Within r²SCAN+rVV10, IKO<sub>3</sub>Sb<sub>2</sub> (R3m, #160) is found to have a V/N of 24 Å^3/atom. Al<sub>2</sub>HfOs (Fm-3m, #225) was studied in r2SCAN, where its E<sub>f</sub> equals -0.3 eV per atom. Cd<sub>4</sub>HgO<sub>5</sub> (Cm, #8) was studied in r2SCAN, where its crystallographic density D<sub>x</sub> equals 8.81 g/cm^3, its energy above the lowest-energy combination of other phases equals 17 meV/atom and its atomisation energy per atom equals 2.97 eV per atom. titanium trichloride (TiCl<sub>3</sub>) (P6<sub>3</sub>/m, #176) was studied in PBE, where its E<sub>f</sub> equals -1.6 eV per atom. In the lab, TiCl3 (phase not stated) shows a formation enthalpy of -172.4 kcal/mol (298 K, reaction calorimetry). Br<sub>2</sub>ClN<sub>3</sub>Ti<sub>3</sub> (Pmm2, #25) was studied in HSE06, where its theoretical bandgap equals 1.3 eV. CuNaS<sub>3</sub>Zr (Cmcm, #63) was studied in r²SCAN+rVV10, where its crystallographic density D<sub>x</sub> equals 3.96 g/cm^3, its energy above the lowest-energy combination of other phases equals -18 meV/atom and its atomisation energy per atom equals 4.83 eV per atom. Within r²SCAN+rVV10, C<sub>4</sub>K<sub>3</sub>Pt<sub>2</sub>Rb (P2<sub>1</sub>/m, #11) is found to have an E<sub>f</sub> of -0.1 eV per atom. Within r2SCAN, F<sub>8</sub>PdTi (Imm2, #44) (metal: Li) is found to have a reduction potential vs. Li of 6.04 V and a first-step Li uptake capacity of 58 mAh/g. CaH<sub>5</sub>MgRh (P4<sub>2</sub>mc, #105) was studied in HSE06, where its theoretical bandgap equals 1.4 eV. KSbTe<sub>2</sub> (C2/c, #15) was studied in r²SCANh, where its theoretical bandgap equals 1.6 eV. Within r²SCAN+rVV10, O<sub>6</sub>PbS<sub>2</sub> (R-3, #148) is found to have a crystallographic density D<sub>x</sub> of 4.27 g/cm^3, an energy above the lowest-energy combination of other phases of 79 meV/atom and an atomisation energy per atom of 4.31 eV per atom. WCo2Ir4Ga (P4/mmm) was studied in r2SCAN, where its theoretical bandgap equals 0.0 eV. Within r²SCAN+U, La<sub>2</sub>O<sub>9</sub>Ti<sub>3</sub> (I4mm, #107) is found to have a crystallographic density D<sub>x</sub> of 5.05 g/cm^3 and an energy above the lowest-energy combination of other phases of 161 meV/atom. potassium magnesium hydride (KMgH<sub>3</sub>) (Pm-3m, #221) was studied in r²SCAN+rVV10, where its magnetic moment equals 0.0 μB/atom. Within r2SCAN, LiCo(CO3)2 (R-3, No. 148) is found to have a modulus of elasticity in shear of 65 GPa and an E of 159 GPa. Within HSE06, Al<sub>3</sub>B<sub>2</sub>F<sub>3</sub>O<sub>6</sub> (R32, #155) is found to have a theoretical smallest direct gap of 7.69 eV.